First-principles data

We ran r2SCAN meta-GGA on Zn3AlSbTe3 [Pmn21] and found that its net spin moment is 0.00 μB per atom.
When BaB3N3F2 [P321] is calculated with r2SCAN+rVV10, the net spin moment is 0.00 μB per atom.
We ran r2SCAN meta-GGA on SrGe3Si4 [Cm] and found that its net spin moment is 0.00 μB per atom.
When Ge2TeI2 [R-3m] is calculated with HSE06+D3, the net spin moment is 0.00 μB per atom.
We ran r2SCAN meta-GGA on theta-CuGa2 and found that its net spin moment is 0.00 μB per atom.
When LiC6 [P-6m2] is calculated with r2SCAN meta-GGA, the net spin moment is 0.00 μB per atom.
We ran r2SCAN+rVV10 on ZnIn4SnN6 [P21] and found that its net spin moment is 0.00 μB per atom.
When Zr5N6 [C2/m] is calculated with r2SCAN meta-GGA, the net spin moment is 0.00 μB per atom.